First-principles data

[G0W0@ωB97X-D3(BJ)//ωB97X-D3(BJ)] gaseous InCl2(dmp), name: dichloro(3-dimethylaminopropyl)indium (remark: not checked against measurements): electron binding energy of occupied level 26, numbered downward from the highest with degenerate levels taken together = 29.8 eV
[r²SCAN] normal Zn-O bond close to the amorphous Al2O3/ZnO(11-20) interface, 0.1 Å into the ZnO from interface 1, total charge 0, reaction: Zn-O + H2 → Zn-H + H-O (remark: one path at one site in one model; the reactants have a lower arrangement; only H's modes are counted, with one too many at the saddle; not checked against measurements): ΔZPE of the forward barrier for H = 0.027 eV, zero-point correction to the forward migration or reaction barrier for ²H = 0.019 eV, ZPE correction to the reverse activation energy (H) = -0.011 eV, ΔZPE of the reverse barrier with deuterium = -0.008 eV, reaction-energy shift from zero-point motion for ¹H = 0.037 eV, ΔE_ZPE (reaction, D) = 0.026 eV
[LAK on r2SCAN geometries] cubic SrTiO3 (Pm-3m) with a 2.08% H fraction on the O sublattice (1.0×10²¹ cm⁻³), neutral dopants arranged periodically, fixed undoped r2SCAN cell, without spin-orbit interaction (remark: not checked against measurements): energy shift upon doping of the lowest component of the split valence band maximum = -0.247 eV, weight of the lowest split VBM level in the spectral function = 15 %, E_v(doped) − E_v(undoped) for the second-lowest sublevel of the split edge = -0.057 eV, spectral weight (SW) of the second lowest of the levels split from the top of the valence band = 46 %, shift on doping of the third-lowest level of the split valence band edge = -0.001 eV, third-lowest split VB-edge level spectral weight = 33 %
[PBEsol on rescaled r2SCAN geometries] cubic HfN [Fm-3m], helium hopping between interstitial positions (remark: not checked against measurements): migration barrier for 3D diffusion without ZPE correction = 1.10 eV, ZPE-corrected 3D migration barrier (ZPE from r2SCAN) = 1.09 eV